DFT results

C2H5N4O3PZn in C2/c | r2SCAN+rVV10 | electrons per atom (filled shells, Zn 3d) 9.9 | band centre from the valence band top (filled shells, Zn 3d) -4.25 eV | electrons per atom (filled shells, C 2p) 2.0 | band centre from the valence band top (filled shells, C 2p) -5.60 eV | electrons per atom (filled shells, P 3p) 1.4 | band centre from the valence band top (filled shells, P 3p) -5.49 eV